With r2SCAN+rVV10 shifted to the HSE06 gap, we obtain for KSrPmBr6 in #163 (remark: 4f levels left out) an onset of direct absorption at 1 per μm of 5.58 eV, a calculated onset above band gap of 0.13 eV, an onset of direct absorption at 10 per μm of 5.64 eV, a direct absorption at 589 nm of 0.00 per μm and an efficiency of an ideal solar cell 0.5 μm thick by direct absorption of 0.0 %.
With r2SCAN meta-GGA, we obtain for Y3O in #167 a volume of 23.3 Å³ per atom.
With r2SCAN meta-GGA, we obtain for Na4Ca2TiP4 in #9 a mean Bader charge (Na) of 0.82 e, a mean Bader charge (Ca) of 1.43 e, a mean Bader charge (Ti) of 1.51 e and a mean Bader charge (P) of -1.91 e.
With r2SCAN+rVV10, we obtain for C11H11IN2O2 in #2 a mean Bader basin volume (C) of 9.6 Å³, a mean Bader basin volume (H) of 6.1 Å³, a mean Bader basin volume (O) of 17.5 Å³, a mean Bader basin volume (N) of 12.4 Å³ and a mean Bader basin volume (I) of 43.4 Å³.